Computed values

Compound & Space group & Theory & Mean atomic volume [Å³/atom] \\
\hline
NbVO4 & Cmmm & PET-OMat-S (machine-learned potential) & 11.6 \\